Calculated properties

| Compound | Space group | System | Functional | Atomic volume [Å³/atom] |
|---|---|---|---|---|
| KGaC2O6 | R-3 | - | DFT (PBEsol) | 12 |
| AsSeCl | P3m1 | -1.5% (0001) biaxial strain | vdW-DF-C09 | 23 |
| Zn2CuHf3 | P4/mmm | - | HSE06 hybrid DFT | 18 |
| KRbTe | P4/nmm | - | PBEsol+D3 | 42 |
| Cs4AuCl3 | Pm-3m | - | MACE-MPA-0 (machine-learned potential) | 45 |
| Au2TiHf | P4mm | - | HSE12 | 18 |
| AlGaIn2As4 | I-4 | - | r2SCAN meta-GGA | 25 |
| Si7C | P-4m2 | -0.8% (110) biaxial strain | DFT (PBEsol) | 17 |
| MnFe3B2 | Fmm2 | - | DFT (PBEsol) | 9 |
| HgCuAgSiTe4 | I-4 | - | HSE06 hybrid DFT | 30 |
| SbAsN6 | R3 | [11-20] axis strained uniaxially by +1% | PET-OMAD-S (machine-learned potential) | 12 |
| Ag2RhCu | P4mm | - | optB88-vdW | 15 |